Simulation summary

With DFT-PBEsol, we obtain for Ba₃Al₂Si₂ (#71) a longest center-to-vertex distance in the Si coordination polyhedron of 2.524 Å.